Simulation summary

PBEsol on r²SCAN+rVV10 geometries run on zero-bias junction of FE Hf0.5Zr0.5O2(001) (Pca2_1) with O-terminated RuO2(100) on both sides, 8 cation planes thick, ordered alloy, rutile RuO2 strained to fit the film, abrupt single-domain model, polarization counted from cubic fluorite, with 1/2 H added for each outermost cation at its top interface, polarized away from the top interface (remark: not checked against measurements; an energy is sensitive to spin; the reference film became distorted at an interface; includes any change in the interface's reconstruction) finished: energy change from the stoichiometric interface, relative to H2 at 0 K, uncorrected = -1.31 eV per H added